Computed values

According to r2SCAN+rVV10//rev-vdW-DF2, the reaction MoF5(g) + 5/2 H2(g) → Mo(s) + 5 HF(g) (remark: this method missed its lab check, putting depositions too far uphill) has a ZPE-uncorrected reaction energy (electronic energies only) of 0.85 eV, a Gibbs reaction energy at 200 °C, all gases at 1 bar each of 0.22 eV, a Gibbs reaction energy at 300 °C, all gases at 1 bar each of 0.02 eV and a Gibbs reaction energy at 400 °C, all gases at 1 bar each of -0.18 eV. At the RPBE//rev-vdW-DF2 level, the reaction Ru(CH3)Cp(CO)2(g) + 14 O3(g) → Ru(s) + 8 CO2(g) + 4 H2(g) + 14 O2(g) (remark: this method missed its lab check, putting depositions too far uphill) shows a ZPE-uncorrected reaction energy (electronic energies only) of -48.86 eV, a Gibbs reaction energy at 200 °C, all gases at 1 bar each of -56.19 eV, a Gibbs reaction energy at 300 °C, all gases at 1 bar each of -57.63 eV and a Gibbs reaction energy at 400 °C, all gases at 1 bar each of -59.05 eV. At the rev-vdW-DF2 level, the reaction Rh(C2H4)2Cp(g) + 15/2 HCHO(g) → Rh(s) + 2 C2H4(g) + 15/2 CO(g) + 5 CH4(g) (remark: this method missed its lab check, putting depositions too far uphill) shows a ZPE-uncorrected reaction energy (electronic energies only) of -2.58 eV, a Gibbs reaction energy at 200 °C, all gases at 1 bar each of -6.90 eV, a Gibbs reaction energy at 300 °C, all gases at 1 bar each of -7.75 eV and a Gibbs reaction energy at 400 °C, all gases at 1 bar each of -8.59 eV. At the r2SCAN+rVV10//rev-vdW-DF2 level, the reaction Ni(Me-amd)2(g) + 2/3 Si3H8(g) → NiSi2(s) + HMe-amd(g) + CH3NCCH2(g) + CH2NH(g) + 8/3 H2(g) (HMe-amd: N,N'-dimethylacetamidine, Me-amd: N,N'-dimethylacetamidinate) (remark: this method missed its lab check, putting depositions too far uphill) shows a ZPE-uncorrected reaction energy (electronic energies only) of 0.27 eV, a Gibbs reaction energy at 200 °C, all gases at 1 bar each of -2.42 eV, a Gibbs reaction energy at 300 °C, all gases at 1 bar each of -2.93 eV and a Gibbs reaction energy at 400 °C, all gases at 1 bar each of -3.43 eV. At the r2SCAN+rVV10//rev-vdW-DF2 level, the reaction Ti(N(CH3)2)4(g) + 2 SiCl4(g) + 2 H2(g) → TiSi2(s) + 4 CH3NCH2(g) + 8 HCl(g) (remark: this method missed its lab check, putting depositions too far uphill) shows a ZPE-uncorrected reaction energy (electronic energies only) of 11.89 eV, a Gibbs reaction energy at 200 °C, all gases at 1 bar each of 6.26 eV, a Gibbs reaction energy at 300 °C, all gases at 1 bar each of 5.22 eV and a Gibbs reaction energy at 400 °C, all gases at 1 bar each of 4.18 eV. According to RPBE//rev-vdW-DF2, the reaction IrCl(CO)3(g) + 1/4 N2H4(g) → Ir(s) + 3 CO(g) + 1/4 N2(g) + HCl(g) (remark: this method missed its lab check, putting depositions too far uphill) has a ZPE-uncorrected reaction energy (electronic energies only) of 1.94 eV, a Gibbs reaction energy at 200 °C, all gases at 1 bar each of -0.26 eV, a Gibbs reaction energy at 300 °C, all gases at 1 bar each of -0.66 eV and a Gibbs reaction energy at 400 °C, all gases at 1 bar each of -1.06 eV. According to rev-vdW-DF2, the reaction Co(Me-amd)2(g) + 4 SiH3Cl(g) → CoSi2(s) + HMe-amd(g) + CH3NCNCH3(g) + 2 SiCl2(g) + 1/2 C2H4(g) + 6 H2(g) (HMe-amd: N,N'-dimethylacetamidine, Me-amd: N,N'-dimethylacetamidinate) (remark: this method missed its lab check, putting depositions too far uphill) has a ZPE-uncorrected reaction energy (electronic energies only) of 1.23 eV, a Gibbs reaction energy at 200 °C, all gases at 1 bar each of -2.29 eV, a Gibbs reaction energy at 300 °C, all gases at 1 bar each of -2.95 eV and a Gibbs reaction energy at 400 °C, all gases at 1 bar each of -3.62 eV. At the RPBE//rev-vdW-DF2 level, the reaction Mo(s) + MoCl4(g) → 2 MoCl2(s) (remark: this method missed its lab check, putting depositions too far uphill) shows a ZPE-uncorrected reaction energy (electronic energies only) of -1.09 eV, a Gibbs reaction energy at 200 °C, all gases at 1 bar each of 0.12 eV, a Gibbs reaction energy at 300 °C, all gases at 1 bar each of 0.36 eV and a Gibbs reaction energy at 400 °C, all gases at 1 bar each of 0.59 eV. At the RPBE//rev-vdW-DF2 level, the reaction Co(EtCp)2(g) → Co(s) + 19/2 C(s) + 9/2 CH4(g) (remark: this method missed its lab check, putting depositions too far uphill) shows a ZPE-uncorrected reaction energy (electronic energies only) of -4.39 eV, a Gibbs reaction energy at 200 °C, all gases at 1 bar each of -6.52 eV, a Gibbs reaction energy at 300 °C, all gases at 1 bar each of -6.92 eV and a Gibbs reaction energy at 400 °C, all gases at 1 bar each of -7.29 eV. At the rev-vdW-DF2 level, the reaction MoH2Cp2(g) + 2 SiHCl3(g) + 2 H2(g) → MoSi2(s) + 2 CpH(g) + 6 HCl(g) (remark: this method missed its lab check, putting depositions too far uphill) shows a ZPE-uncorrected reaction energy (electronic energies only) of 3.23 eV, a Gibbs reaction energy at 200 °C, all gases at 1 bar each of 1.15 eV, a Gibbs reaction energy at 300 °C, all gases at 1 bar each of 0.71 eV and a Gibbs reaction energy at 400 °C, all gases at 1 bar each of 0.28 eV. At the r2SCAN+rVV10//rev-vdW-DF2 level, the reaction HCHO(g) → 1/2 CO2(g) + 1/2 CH4(g) (remark: not checked against measurements) shows a ZPE-uncorrected reaction energy (electronic energies only) of -1.45 eV, a Gibbs reaction energy at 200 °C, all gases at 1 bar each of -1.31 eV, a Gibbs reaction energy at 300 °C, all gases at 1 bar each of -1.29 eV and a Gibbs reaction energy at 400 °C, all gases at 1 bar each of -1.28 eV. According to optB88-vdW//rev-vdW-DF2, the reaction 3/2 [RhCl(CO)2]2(g) + 11/6 Si3H8(g) → Rh3Si4(s) + 3/2 SiCl2(g) + 6 CO(g) + 22/3 H2(g) (remark: this method missed its lab check, putting depositions too far uphill) has a ZPE-uncorrected reaction energy (electronic energies only) of -0.88 eV, a Gibbs reaction energy at 200 °C, all gases at 1 bar each of -8.15 eV, a Gibbs reaction energy at 300 °C, all gases at 1 bar each of -9.51 eV and a Gibbs reaction energy at 400 °C, all gases at 1 bar each of -10.87 eV. At the r2SCAN+rVV10//rev-vdW-DF2 level, the reaction Ni(tmeda)Cl2(g) + 4 SiH3Cl(g) → NiSi(s) + tmeda(g) + 3 SiCl2(g) + 6 H2(g) (tmeda: tetramethylethylenediamine) (remark: this method missed its lab check, putting depositions too far uphill) shows a ZPE-uncorrected reaction energy (electronic energies only) of 3.68 eV, a Gibbs reaction energy at 200 °C, all gases at 1 bar each of 0.09 eV, a Gibbs reaction energy at 300 °C, all gases at 1 bar each of -0.56 eV and a Gibbs reaction energy at 400 °C, all gases at 1 bar each of -1.22 eV. According to rev-vdW-DF2, the reaction IrF6(g) + 7 AlI3(g) → IrAl(s) + 6 AlFI2(g) + 9/2 I2(g) (remark: this method missed its lab check, putting depositions too far uphill) has a ZPE-uncorrected reaction energy (electronic energies only) of -6.98 eV, a Gibbs reaction energy at 200 °C, all gases at 1 bar each of -8.78 eV, a Gibbs reaction energy at 300 °C, all gases at 1 bar each of -9.14 eV and a Gibbs reaction energy at 400 °C, all gases at 1 bar each of -9.49 eV. At the RPBE//rev-vdW-DF2 level, the reaction 2 NiCp2(g) + SiH4(g) → Ni2Si(s) + 4 CpH(g) (remark: this method missed its lab check, putting depositions too far uphill) shows a ZPE-uncorrected reaction energy (electronic energies only) of -3.46 eV, a Gibbs reaction energy at 200 °C, all gases at 1 bar each of -3.96 eV, a Gibbs reaction energy at 300 °C, all gases at 1 bar each of -4.11 eV and a Gibbs reaction energy at 400 °C, all gases at 1 bar each of -4.25 eV. According to RPBE//rev-vdW-DF2, the reaction Co(tmeda)Cl2(g) + H2(g) → Co(s) + tmeda(g) + 2 HCl(g) (tmeda: tetramethylethylenediamine) (remark: this method missed its lab check, putting depositions too far uphill) has a ZPE-uncorrected reaction energy (electronic energies only) of 0.49 eV, a Gibbs reaction energy at 200 °C, all gases at 1 bar each of -0.29 eV, a Gibbs reaction energy at 300 °C, all gases at 1 bar each of -0.43 eV and a Gibbs reaction energy at 400 °C, all gases at 1 bar each of -0.58 eV.